First-principles data

formula	space group	functional	minimum Mn–Pt interatomic distance [Å]	Pt–Pt nearest-neighbor distance [Å]
tetragonal MnPt5	P4/mmm	r2SCAN	2.69	2.77